Relaxed structures from a DFT study of Zr (P63/mmc); in tension along [2-1-10]

They can include metastable forms, forms that only their symmetry keeps from distorting, and reference structures, such as a clean host or a free molecule. Many lattices were held, and may come from another functional.

The crystal (Zr), relaxed in r2SCAN with its tensile strain held at 1% and its other strains free:
{"group": "Cmcm", "cell": {"a": 3.279, "b": 5.604, "c": 5.139}, "sites": [["Zr", "4c", 0, 0.1688, 0.75]]}

The crystal (Zr), relaxed in r2SCAN with its tensile strain held at 2.5% and its other strains free:
{"group": "Cmcm", "cell": {"a": 3.327, "b": 5.578, "c": 5.118}, "sites": [["Zr", "4c", 0, 0.1711, 0.75]]}

The crystal (Zr), relaxed in r2SCAN with its tensile strain held at 7.5% and its other strains free:
{"group": "Cmcm", "cell": {"a": 3.49, "b": 5.449, "c": 5.001}, "sites": [["Zr", "4c", 0, 0.1821, 0.75]]}

The crystal (Zr), relaxed in r2SCAN with its tensile strain held at 3.75% and its other strains free:
{"group": "Cmcm", "cell": {"a": 3.368, "b": 5.551, "c": 5.099}, "sites": [["Zr", "4c", 0, 0.1736, 0.75]]}

The crystal (Zr), relaxed in r2SCAN with its tensile strain held at 4.37% and its other strains free:
{"group": "Cmcm", "cell": {"a": 3.388, "b": 5.536, "c": 5.087}, "sites": [["Zr", "4c", 0, 0.1749, 0.75]]}

The crystal (Zr), relaxed in r2SCAN with its tensile strain held at 6.25% and its other strains free:
{"group": "Cmcm", "cell": {"a": 3.449, "b": 5.487, "c": 5.039}, "sites": [["Zr", "4c", 0, 0.1794, 0.75]]}

The crystal (Zr), relaxed in r2SCAN with its tensile strain held at 5% and its other strains free:
{"group": "Cmcm", "cell": {"a": 3.409, "b": 5.52, "c": 5.074}, "sites": [["Zr", "4c", 0, 0.1765, 0.75]]}

The crystal (Zr), relaxed in r2SCAN with its tensile strain held at 5.33% and its other strains free:
{"group": "Cmcm", "cell": {"a": 3.419, "b": 5.511, "c": 5.065}, "sites": [["Zr", "4c", 0, 0.1773, 0.75]]}

The crystal (Zr), relaxed in PBEsol with its tensile strain held at 1% and its other strains free:
{"group": "Cmcm", "cell": {"a": 3.219, "b": 5.5, "c": 5.101}, "sites": [["Zr", "4c", 0, 0.331, 0.75]]}

The crystal (Zr), relaxed in PBEsol with its tensile strain held at 2.5% and its other strains free:
{"group": "Cmcm", "cell": {"a": 3.267, "b": 5.467, "c": 5.078}, "sites": [["Zr", "4c", 0, 0.1727, 0.75]]}

The crystal (Zr), relaxed in PBEsol with its tensile strain held at 5% and its other strains free:
{"group": "Cmcm", "cell": {"a": 3.346, "b": 5.395, "c": 5.02}, "sites": [["Zr", "4c", 0, 0.3205, 0.25]]}

The crystal (Zr), relaxed in PBEsol with its tensile strain held at 3.12% and its other strains free:
{"group": "Cmcm", "cell": {"a": 3.286, "b": 5.451, "c": 5.067}, "sites": [["Zr", "4c", 0, 0.3257, 0.75]]}

The crystal (Zr), relaxed in PBEsol with its tensile strain held at 4.37% and its other strains free:
{"group": "Cmcm", "cell": {"a": 3.326, "b": 5.415, "c": 5.039}, "sites": [["Zr", "4c", 0, 0.3222, 0.75]]}

The crystal (Zr), relaxed in PBEsol with its tensile strain held at 3.75% and its other strains free:
{"group": "Cmcm", "cell": {"a": 3.306, "b": 5.434, "c": 5.054}, "sites": [["Zr", "4c", 0, 0.1759, 0.75]]}

The crystal (Zr), relaxed in RPBE with its tensile strain held at 1% and its other strains free:
{"group": "Cmcm", "cell": {"a": 3.294, "b": 5.628, "c": 5.192}, "sites": [["Zr", "4c", 0, 0.1693, 0.75]]}

The crystal (Zr), relaxed in RPBE with its tensile strain held at 2.5% and its other strains free:
{"group": "Cmcm", "cell": {"a": 3.343, "b": 5.599, "c": 5.17}, "sites": [["Zr", "4c", 0, 0.1716, 0.75]]}

The crystal (Zr), relaxed in RPBE with its tensile strain held at 3.75% and its other strains free:
{"group": "Cmcm", "cell": {"a": 3.384, "b": 5.572, "c": 5.148}, "sites": [["Zr", "4c", 0, 0.174, 0.75]]}

The crystal (Zr), relaxed in RPBE with its tensile strain held at 4.37% and its other strains free:
{"group": "Cmcm", "cell": {"a": 3.404, "b": 5.557, "c": 5.135}, "sites": [["Zr", "4c", 0, 0.1753, 0.75]]}

The crystal (Zr), relaxed in RPBE with its tensile strain held at 7.5% and its other strains free:
{"group": "Cmcm", "cell": {"a": 3.506, "b": 5.465, "c": 5.05}, "sites": [["Zr", "4c", 0, 0.1822, 0.75]]}

The crystal (Zr), relaxed in RPBE with its tensile strain held at 6.25% and its other strains free:
{"group": "Cmcm", "cell": {"a": 3.465, "b": 5.505, "c": 5.084}, "sites": [["Zr", "4c", 0, 0.1796, 0.25]]}

The crystal (Zr), relaxed in RPBE with its tensile strain held at 5.63% and its other strains free:
{"group": "Cmcm", "cell": {"a": 3.445, "b": 5.524, "c": 5.101}, "sites": [["Zr", "4c", 0, 0.1783, 0.75]]}

The crystal (Zr), relaxed in RPBE with its tensile strain held at 5% and its other strains free:
{"group": "Cmcm", "cell": {"a": 3.425, "b": 5.541, "c": 5.119}, "sites": [["Zr", "4c", 0, 0.1768, 0.75]]}
